Calculated properties

| crystal | space group | system | method | remark | result | experiment |
|---|---|---|---|---|---|---|
| AuRu2Y3 | P4/mmm | - | DFT (PBEsol) | - | density of states within about 0.2 eV of the Fermi energy 0.498 states/eV per atom; Voigt–Reuss–Hill shear modulus 44.25 GPa; VRH Young's modulus 117.5 GPa; second-order elastic constant C11 199.3 GPa; second-order elastic constant C12 55.23 GPa; second-order elastic constant C13 87.66 GPa | - |
| Co3Zn | P4/mmm | - | PBEsol+SOC | - | density of states within about 0.2 eV of the Fermi energy 1.180 states/eV per atom; maximum atom-resolved spin moment 1.655 μB; largest single-atom μ_orb (magnitude) 0.087 μB | - |
| Au6MgBa2Si | R-3m | (11-20) surface, film 6.7 angstroms in thickness | r2SCAN meta-GGA | doubtful | density of states within about 0.2 eV of the Fermi energy 0.224 states/eV per atom | - |
| ordered Ga0.5Al0.5As | P-3m1 | (11-20) surface, film 11.2 angstroms in thickness | DFT-LDA | - | density of states within about 0.2 eV of the Fermi energy 0.287 states/eV per atom | - |
| θ-TaN | - | (11-20) surface, film 7.3 angstroms in thickness | DFT (PBEsol) | - | density of states within about 0.2 eV of the Fermi energy 0.538 states/eV per atom | - |
| Ag8Al | I4/mmm | (001) surface, 6.1 Å film | r2SCAN meta-GGA | doubtful: the k-mesh, or the interpolation on it, may be too coarse | density of states within about 0.2 eV of the Fermi energy 0.290 states/eV per atom | - |
| BaPtZn3 | Cmc21 | (010) surface, 12.0 Å film | HSE06 hybrid DFT | - | density of states within about 0.2 eV of the Fermi energy 0.405 states/eV per atom | - |
| CoBaSi2 | - | (100) film, ca. 10 Å thick, in the ordered crystal's own setting, outermost Ba sites occupied by La | HSE06 hybrid DFT | - | density of states within about 0.2 eV of the Fermi energy 0.560 states/eV per atom | - |
| SnFe3 | - | (10-10) film, approximately 9 Å thick, with Ga on the outermost Sn sites | r2SCAN meta-GGA | - | density of states within about 0.2 eV of the Fermi energy 0.638 states/eV per atom; degree of spin polarisation around EF -35.51 %; maximum atom-resolved spin moment 2.829 μB | - |
| SnGaAg2Ba | P4/nmm | - | r2SCAN+SOC | - | density of states within about 0.2 eV of the Fermi energy 0.484 states/eV per atom | - |
| ZnV2N | P63/mmc | (10-10) surface, film 9.9 angstroms in thickness | r2SCAN+rVV10 | - | density of states within about 0.2 eV of the Fermi energy 0.563 states/eV per atom | - |
| HfRhCuZn | F-43m | (110) surface, 4.4 Å film | SOGGA | - | density of states within about 0.2 eV of the Fermi energy 0.858 states/eV per atom | - |
| Zn2AuBaSi | I4mm | (100) surface, film 6.6 angstroms in thickness | DFT (PBEsol) | - | density of states within about 0.2 eV of the Fermi energy 0.533 states/eV per atom | - |
| ordered LaP0.2As0.8 | Immm | (010) surface, film 12.2 angstroms in thickness | DFT (PBEsol) | - | density of states within about 0.2 eV of the Fermi energy 0.056 states/eV per atom | - |
| Fe2Co2Pd | - | (101) film, about 11 Å thick (on the ordered crystal's own axes), with Mn for the outermost Co | DFT-LDA | - | density of states within about 0.2 eV of the Fermi energy 0.839 states/eV per atom; degree of spin polarisation around EF -41.22 %; maximum atom-resolved spin moment 3.975 μB | - |
| CuAg2Mg | I4/mmm | (100) surface, film 8.0 angstroms in thickness | r2SCAN+D3(BJ) | - | density of states within about 0.2 eV of the Fermi energy 0.320 states/eV per atom | - |
| Pt3Rh5 | P4/mmm | (110) surface, film 3.8 angstroms in thickness | r2SCAN meta-GGA | - | density of states within about 0.2 eV of the Fermi energy 1.778 states/eV per atom | - |
| Zn2AgSc | F-43m | (110) surface, film 6.8 angstroms in thickness | HSE06 hybrid DFT | - | density of states within about 0.2 eV of the Fermi energy 0.397 states/eV per atom | - |
| InZr4Sc | Cmmm | (010) surface, film 21.2 angstroms in thickness | r2SCAN+SOC | - | density of states within about 0.2 eV of the Fermi energy 1.329 states/eV per atom | - |
| PbPdLa | P-62m | (10-10) surface, film 20.1 angstroms in thickness | r2SCAN+rVV10 | - | density of states within about 0.2 eV of the Fermi energy 0.442 states/eV per atom | - |
| GaY2Si2 | Immm | (100) surface, film 8.0 angstroms in thickness | r2SCAN+D3(BJ) | - | density of states within about 0.2 eV of the Fermi energy 0.495 states/eV per atom | - |
| In4CuNi | P4/mmm | - | DFT-LDA | - | density of states within about 0.2 eV of the Fermi energy 0.361 states/eV per atom | - |
| CuPd2Mg6 | P-3m1 | (11-20) surface, film 4.6 angstroms in thickness | DFT (PBEsol) | - | density of states within about 0.2 eV of the Fermi energy 0.522 states/eV per atom | - |
| AlAu2Ti | Fm-3m | - | HSE06 hybrid DFT | - | density of states within about 0.2 eV of the Fermi energy 0.351 states/eV per atom; Fermi velocity averaged over the Fermi surface 5.913 10⁵ m/s | - |
| Sc3CuZn3Si2 | P-62m | - | r2SCAN meta-GGA | - | density of states within about 0.2 eV of the Fermi energy 0.254 states/eV per atom | - |
| AuYSi | P-62m | (10-10) surface, film 12.0 angstroms in thickness | TM | - | density of states within about 0.2 eV of the Fermi energy 0.353 states/eV per atom | - |
| Ta2RuAl3 | P63/mmc | (10-10) surface, 4.4 Å film | DFT (PBEsol) | - | density of states within about 0.2 eV of the Fermi energy 0.630 states/eV per atom | - |
| VWO4 | I41md | (110) surface, film 9.4 angstroms in thickness | r2SCAN meta-GGA | - | density of states within about 0.2 eV of the Fermi energy 0.286 states/eV per atom | - |
| Bi3Mn2 | R-3c | (0001) surface, film 8.7 angstroms in thickness | r2SCAN meta-GGA | - | density of states within about 0.2 eV of the Fermi energy 0.568 states/eV per atom; degree of spin polarisation around EF -6.82 %; maximum atom-resolved spin moment 4.457 μB | - |
| Pd5ZrSc4 | P4/mmm | (101) surface, film 9.5 angstroms in thickness | r2SCAN meta-GGA | - | density of states within about 0.2 eV of the Fermi energy 0.731 states/eV per atom | - |
| CeCu2In | Fm-3m | - | HSE06 hybrid DFT | - | density of states within about 0.2 eV of the Fermi energy 0.274 states/eV per atom; degree of spin polarisation around EF -3.45 %; maximum atom-resolved spin moment 0.958 μB | ordered moment 0.1 μB (for Ce) |
| AlNiPdTi | F-43m | (110) surface, film 10.6 angstroms in thickness | r2SCAN meta-GGA | - | density of states within about 0.2 eV of the Fermi energy 0.707 states/eV per atom | - |